PBEsol on r2SCAN geometries gives Au diffusion via vacancies in TiSi in Pnma, #62 (on Ti's site, paired with a vacancy of Ti, axes b < c < a) (remark: the same calculation in r2SCAN missed its lab check) an activation energy of diffusion at a fixed vacancy concentration of 2.81 eV.
PBEsol on r2SCAN geometries gives Co diffusion via vacancies in NiSi₂ in Fm3̄m, #225 (on Ni's site, paired with a vacancy of Ni) (remark: the same calculation in r2SCAN missed its lab check; an upper bound) an activation energy of diffusion at a fixed vacancy concentration of 3.80 eV.
RPBE on r2SCAN geometries predicts that Pt migration by the vacancy mechanism in RhAl in Pm-3m (on Rh's site, paired with a vacancy of Rh) (remark: the same calculation in r2SCAN missed its lab check; an upper bound) has an activation energy of diffusion at a fixed vacancy concentration of 3.01 eV.
optB86b-vdW on r2SCAN geometries predicts that Ga diffusion via vacancies in WSi₂ in I4/mmm, #139 (on Si's site, paired with a vacancy of Si) (remark: the same calculation in r2SCAN missed its lab check; may not be converged with the cell's size) has an activation energy of diffusion at a fixed vacancy concentration of 0.77 eV.
RPBE on r2SCAN geometries gives Ga diffusion via vacancies in IrSi in Pnma, #62 (on Si's site, paired with a vacancy of Si, axes b < a < c) (remark: the same calculation in r2SCAN missed its lab check) an activation energy of diffusion at a fixed vacancy concentration of 0.94 eV.
r2SCAN meta-GGA gives Sb diffusion via vacancies in RuSi in Pm3̄m, #221 (starting from Sb on Ru's site and a vacancy of Ru, whose lowest pair has Sb moved to Si's site) (remark: this method missed its lab check; may not be converged with the cell's size; an upper bound) an activation energy of diffusion at a fixed vacancy concentration of 2.46 eV.
RPBE on r2SCAN geometries gives Os migration by the vacancy mechanism in HfB2 in P6/mmm (on Hf's site, paired with a vacancy of Hf) (remark: the same calculation in r2SCAN missed its lab check; may not be converged with the cell's size; an upper bound) an activation energy of diffusion at a fixed vacancy concentration of 4.54 eV.
RPBE on r2SCAN geometries predicts that Ca diffusion via vacancies in NbC in Fm3̄m, #225 (on Nb's site, paired with a vacancy of Nb) (remark: the same calculation in r2SCAN missed its lab check; the ideal crystal is unstable in this method) has an activation energy of diffusion at a fixed vacancy concentration of 4.84 eV.
RPBE on r2SCAN geometries predicts that Sb migration by the vacancy mechanism in RhSi in Pnma (on Si's site, paired with a vacancy of Si, axes b < a < c) (remark: the same calculation in r2SCAN missed its lab check) has an activation energy of diffusion at a fixed vacancy concentration of 1.04 eV.
PBEsol on r2SCAN geometries gives Mo diffusion via vacancies in TiAl₃ in I4/mmm, #139 (starting from Mo on Al's site and a vacancy of Al, whose lowest pair has Mo moved to Ti's site) (remark: the same calculation in r2SCAN missed its lab check; a lower, disordered structure isn't counted; an upper bound) an activation energy of diffusion at a fixed vacancy concentration of 0.84 eV.
RPBE on r2SCAN geometries gives Mg diffusion via vacancies in MoC in P6̄m2, #187 (on Mo's site, paired with a vacancy of Mo) (remark: the same calculation in r2SCAN missed its lab check) an activation energy of diffusion at a fixed vacancy concentration of 2.35 eV.
PBEsol on r2SCAN geometries predicts that Zr migration by the vacancy mechanism in Ru2Al3 in I4/mmm (on Al's site, paired with a vacancy of Al) (remark: the same calculation in r2SCAN missed its lab check; a lower, disordered structure isn't counted; an upper bound) has an activation energy of diffusion at a fixed vacancy concentration of 1.31 eV.
optB86b-vdW on r2SCAN geometries gives Cd migration by the vacancy mechanism in TiSi2 in Fddd (on Si's site, paired with a vacancy of Si, axes a < b < c) (remark: the same calculation in r2SCAN missed its lab check) an activation energy of diffusion at a fixed vacancy concentration of 0.40 eV.
optB86b-vdW on r2SCAN geometries gives Zr diffusion via vacancies in Mo₃Al in Pm3̄n, #223 (on Mo's site, paired with a vacancy of Mo) (remark: the same calculation in r2SCAN missed its lab check; an upper bound) an activation energy of diffusion at a fixed vacancy concentration of 3.17 eV.
PBEsol on r2SCAN geometries predicts that Ge diffusion via vacancies in RuTi in Pm3̄m, #221 (on Ru's site, paired with a vacancy of Ru) (remark: the same calculation in r2SCAN missed its lab check; an upper bound) has an activation energy of diffusion at a fixed vacancy concentration of 4.00 eV.
optB86b-vdW on r2SCAN geometries gives Y diffusion via vacancies in HfN in Fm3̄m, #225 (on Hf's site, paired with a vacancy of Hf) (remark: the same calculation in r2SCAN missed its lab check) an activation energy of diffusion at a fixed vacancy concentration of 4.68 eV.
PBEsol on r2SCAN geometries predicts that Bi diffusion via vacancies in Ni₃Si in Pm3̄m, #221 (starting from Bi on Ni's site and a vacancy of Ni, whose lowest pair has Bi moved to Si's site) (remark: the same calculation in r2SCAN missed its lab check; an upper bound) has an activation energy of diffusion at a fixed vacancy concentration of 0.59 eV.
RPBE on r2SCAN geometries predicts that Fe migration by the vacancy mechanism in TaN in P-6m2 (on N's site, paired with a vacancy of N) (remark: the same calculation in r2SCAN missed its lab check; may not be converged with the cell's size; a lower path may be missing) has an activation energy of diffusion at a fixed vacancy concentration of 1.34 eV.
RPBE on r2SCAN geometries predicts that Pt migration by the vacancy mechanism in Ta2N in P-31m (on Ta's site, paired with a vacancy of Ta) (remark: the same calculation in r2SCAN missed its lab check) has an activation energy of diffusion at a fixed vacancy concentration of 2.96 eV.
optB86b-vdW on r2SCAN geometries predicts that Sn migration by the vacancy mechanism in Nb4N3 in I4/mmm (on Nb's site, paired with a vacancy of Nb) (remark: the same calculation in r2SCAN missed its lab check) has an activation energy of diffusion at a fixed vacancy concentration of 2.89 eV.
optB86b-vdW on r2SCAN geometries predicts that Y migration by the vacancy mechanism in Ti2AlC in P63/mmc (on Al's site, paired with a vacancy of Al) (remark: the same calculation in r2SCAN missed its lab check) has an activation energy of diffusion at a fixed vacancy concentration of 0.83 eV.
RPBE on r2SCAN geometries predicts that Sb migration by the vacancy mechanism in Ti2AlN in P63/mmc (on Al's site, paired with a vacancy of Al) (remark: the same calculation in r2SCAN missed its lab check) has an activation energy of diffusion at a fixed vacancy concentration of 0.35 eV.
PBEsol on r2SCAN geometries predicts that Na migration by the vacancy mechanism in MoP in P-6m2 (on Mo's site, paired with a vacancy of Mo) (remark: the same calculation in r2SCAN missed its lab check; a structure wasn't relaxed in its final electronic state) has an activation energy of diffusion at a fixed vacancy concentration of 3.86 eV.
r2SCAN meta-GGA gives Pt diffusion via vacancies in Ta₂AlC in P6₃/mmc, #194 (on Al's site, paired with a vacancy of Al) (remark: this method missed its lab check) an activation energy of diffusion at a fixed vacancy concentration of 0.79 eV.